Relaxed structures from a DFT study of Hf on Si's site next to P on Si's site in SiO2 (P3221)

They can include metastable forms and reference structures, such as a clean host or a free molecule. Learned potentials proposed many of the starting structures, and made any amorphous part.

A periodic cell (HfO96PSi46, charge +1), relaxed in HSE06:
144
Lattice="-12.4556 4.3147 0 -2.4911 -12.9442 0 7.4733 4.3147 10.9336" pbc="T T T"
Si -6.171 -10.674 0.009
Si -8.549 -6.394 0.032
Hf -13.528 -6.211 0.019
Si -11.169 -2.136 0.028
Si -1.237 -2.057 0.005
O -2.232 -6.129 0.612
O -4.753 -10.437 0.736
O -7.103 -6.094 0.666
O -4.763 -1.828 0.715
O -7.267 2.509 0.709
O -12.265 2.566 0.685
O -11.821 -5.894 0.802
O -9.765 -1.831 0.753
O -9.793 1.839 1.02
O -12.241 -2.629 1.125
O -7.256 -2.515 1.106
O -2.28 -2.517 1.144
O -4.766 1.837 1.119
O -9.493 -6.921 1.239
O -4.665 -6.806 1.19
O -2.308 -11.146 1.327
Si -1.222 -6.619 1.775
Si -8.659 -2.259 1.849
Si -3.714 -2.291 1.847
Si -11.2 2.074 1.785
Si -6.178 2.085 1.838
Si -3.777 -10.895 1.936
Si -10.907 -6.588 1.934
Si -6.115 -6.571 1.851
O -1.748 -7.999 2.445
O -11.638 -7.942 2.431
O -6.63 -7.942 2.52
O 0.785 -3.616 2.475
O -6.643 0.72 2.55
O -4.18 -3.66 2.558
O -9.098 -3.627 2.578
O -1.797 0.676 2.58
O -1.072 -5.456 2.889
O -8.506 -1.086 2.949
O 1.424 -1.083 2.887
O -6.062 3.264 2.931
O -3.676 -9.723 3.041
O -6.046 -5.44 3.002
O -3.619 -1.156 2.99
O -10.775 -5.578 3.173
Si -7.575 -8.613 3.644
Si -2.649 -8.632 3.635
Si -0.126 -4.351 3.592
Si -10.094 4.346 3.573
Si -5.117 -4.321 3.692
Si -2.688 -0.054 3.7
Si -7.569 0.012 3.666
Si -9.945 -4.327 3.754
O -3.509 -7.453 4.306
O -1.044 -3.258 4.342
O 1.434 1.149 4.26
O -8.464 -7.48 4.372
O -10.972 -3.272 4.399
O -6.051 -3.209 4.392
O -3.619 1.032 4.432
O -8.505 1.12 4.367
O -1.698 -9.308 4.75
O 0.833 -5.056 4.678
O -4.158 3.599 4.747
O -9.179 3.656 4.696
O -6.625 -0.684 4.779
O -1.709 -0.747 4.779
O -4.204 -4.987 4.85
O -8.954 -4.914 4.885
Si -8.654 2.327 5.427
Si 1.28 2.253 5.427
Si -8.609 -6.355 5.518
Si -3.647 -6.363 5.471
Si 1.316 -6.38 5.451
Si -1.161 -2.098 5.454
Si -6.18 -2.049 5.502
Si -3.708 2.242 5.491
O -7.222 2.713 6.062
O -2.244 -6.077 6.197
O -4.751 -1.852 6.248
O -9.727 -1.759 6.162
O 0.255 -1.806 6.157
O -2.289 2.485 6.211
O 2.693 2.496 6.157
O -7.195 -6.173 6.282
O 0.202 1.737 6.515
O -4.683 -6.946 6.577
O 0.248 -6.818 6.575
O -2.22 -2.576 6.59
O -7.243 -2.466 6.641
O 2.768 -2.448 6.578
O -4.792 1.834 6.61
O -7.247 6.139 6.572
Si -6.241 2.165 7.216
Si -6.088 -6.708 7.292
Si -1.164 -6.562 7.296
Si -3.623 -2.295 7.29
Si -8.691 -2.212 7.307
Si 1.335 -2.23 7.284
Si -1.189 1.997 7.284
Si 3.776 2.072 7.272
O -6.895 0.816 7.792
O -4.058 -3.773 7.949
O -1.66 -7.932 7.984
O 3.302 -7.892 8.023
O 0.859 -3.607 7.977
O -1.677 0.629 8.001
O 3.324 0.716 8.015
O -4.089 4.96 8.106
O -5.835 -5.491 8.398
O -1.018 -5.411 8.417
O 3.854 -5.371 8.433
O 1.444 -1.076 8.406
O -0.998 3.152 8.4
O -6.087 3.255 8.393
O 3.893 3.26 8.358
O -3.507 -1.23 8.492
P -4.954 -4.417 9.012
Si -7.754 0.194 8.998
Si 2.339 -8.612 9.101
Si -0.063 -4.304 9.101
Si 2.356 0.046 9.12
Si -0.09 4.287 9.088
Si -2.569 -0.063 9.154
Si -5.118 4.278 9.162
O -5.854 -3.37 9.617
O 3.738 -3.045 9.704
O 1.41 -7.522 9.833
O -1.007 -3.211 9.817
O -3.529 1.032 9.835
O 1.388 1.16 9.766
O -6.039 5.404 9.843
O -1.066 5.392 9.768
O -4.066 -5.024 10.101
O -6.711 -0.327 10.108
O 0.87 -4.989 10.221
O 5.755 3.604 10.204
O -1.639 -0.729 10.287
O 3.25 -0.582 10.312
O -4.221 3.534 10.268
O 0.824 3.661 10.255
Si 3.761 -1.982 10.925
Si 1.287 2.27 10.931
Si -1.173 6.511 10.906

A periodic cell (HfO96PSi46, charge +1), relaxed in DD-r2SCAN (41.7% exact exchange):
144
Lattice="-12.2604 4.2471 0 -2.4521 -12.7414 0 7.3562 4.2471 10.7833" pbc="T T T"
Si -6.058 -10.491 0.008
Si -8.406 -6.283 0.033
Hf -13.304 -6.087 0.018
Si -10.985 -2.084 0.022
Si -1.201 -2.008 0.001
O -6.953 -6.009 0.627
O -2.168 -6.03 0.571
O -12.017 2.511 0.629
O -4.624 -10.284 0.683
O -9.568 -1.805 0.701
O -4.64 -1.797 0.662
O -7.1 2.474 0.655
O -11.584 -5.799 0.761
O -12.016 -2.585 1.137
O -7.093 -2.483 1.125
O -9.582 1.794 1.059
O -4.638 1.802 1.145
O -4.555 -6.715 1.194
O -2.196 -2.481 1.161
O -2.225 -10.998 1.345
O -9.301 -6.825 1.255
Si -1.202 -6.538 1.745
Si -6.007 -6.502 1.823
Si -8.511 -2.254 1.818
Si -3.642 -2.281 1.815
Si -11.008 2.01 1.762
Si -6.067 2.026 1.81
Si -3.701 -10.762 1.903
Si -10.724 -6.509 1.908
O -11.48 -7.85 2.361
O -1.742 -7.92 2.37
O 0.749 -3.605 2.41
O -6.541 -7.868 2.454
O -8.978 -3.623 2.498
O -4.136 -3.649 2.478
O -1.791 0.612 2.504
O -6.567 0.662 2.469
O -1.09 -5.412 2.883
O -8.4 -1.119 2.944
O 1.374 -1.106 2.88
O -5.991 3.168 2.927
O -3.639 -9.618 3.024
O -5.969 -5.402 2.99
O -3.591 -1.185 2.982
O -10.638 -5.525 3.157
Si -0.161 -4.286 3.544
Si -9.963 4.276 3.52
Si -7.482 -8.481 3.596
Si -2.633 -8.506 3.577
Si -5.057 -4.262 3.635
Si -2.68 -0.057 3.645
Si -7.478 0.004 3.61
Si -9.821 -4.263 3.695
O -3.482 -7.312 4.204
O -1.068 -3.166 4.239
O 1.385 1.161 4.174
O -8.36 -7.326 4.27
O -10.825 -3.179 4.292
O -5.976 -3.134 4.295
O -8.399 1.132 4.267
O -3.597 1.06 4.317
O -1.69 -9.129 4.712
O 0.779 -4.936 4.661
O -6.538 -0.641 4.739
O -9.051 3.638 4.659
O -4.119 3.586 4.73
O -4.146 -4.879 4.806
O -8.846 -4.802 4.844
O -1.722 -0.696 4.758
Si -8.509 2.308 5.347
Si -3.571 -6.251 5.386
Si 1.307 -6.259 5.377
Si -8.461 -6.236 5.437
Si -6.07 -2.004 5.422
Si -1.142 -2.046 5.378
Si -3.643 2.222 5.414
Si 1.275 2.237 5.354
O -7.067 2.66 5.945
O 0.288 -1.779 6.03
O -9.527 -1.727 6.038
O 2.701 2.461 6.035
O -7.03 -6.071 6.142
O -2.152 -5.993 6.062
O -4.633 -1.829 6.126
O -2.211 2.431 6.085
O -4.558 -6.84 6.515
O 0.299 -6.725 6.528
O -2.142 -2.547 6.538
O 2.761 -2.41 6.516
O 0.249 1.711 6.468
O -7.083 6.036 6.522
O -7.088 -2.437 6.578
O -4.677 1.788 6.553
Si -6.136 2.096 7.114
Si -5.977 -6.628 7.181
Si -1.129 -6.491 7.192
Si -3.555 -2.289 7.195
Si -8.543 -2.203 7.202
Si 1.32 -2.217 7.179
Si -1.159 1.938 7.186
Si 3.732 2.01 7.172
O -6.812 0.755 7.645
O -1.655 -7.857 7.835
O -4.017 -3.756 7.818
O 0.821 -3.592 7.83
O 3.223 -7.814 7.869
O -1.667 0.573 7.863
O 3.248 0.652 7.86
O -4.058 4.836 7.939
O -5.767 -5.45 8.317
O -1.029 -5.37 8.332
O 1.385 -1.096 8.32
O -1.019 3.066 8.319
O -6.023 3.151 8.311
O 3.809 3.155 8.289
O 3.774 -5.331 8.352
O -3.478 -1.252 8.41
P -4.911 -4.352 8.891
Si 4.598 -4.06 8.868
Si 2.278 -8.483 8.976
Si -0.089 -4.243 8.974
Si -2.553 -0.071 9.032
Si 2.29 0.04 8.988
Si -5.067 4.206 9.027
Si -0.119 4.216 8.96
O -5.803 -3.287 9.441
O 3.648 -2.964 9.532
O 1.346 1.178 9.593
O -1.074 5.348 9.594
O 1.361 -7.371 9.659
O -1.022 -3.133 9.65
O -3.501 1.042 9.666
O -5.973 5.354 9.662
O -4.046 -4.908 10.008
O -6.629 -0.271 9.996
O 0.835 -4.876 10.114
O 0.783 3.638 10.146
O 5.652 3.589 10.101
O -1.629 -0.688 10.181
O 3.174 -0.542 10.196
O -4.173 3.517 10.153
Si 3.706 -1.936 10.768
Si 1.28 2.254 10.777
Si -1.14 6.428 10.756
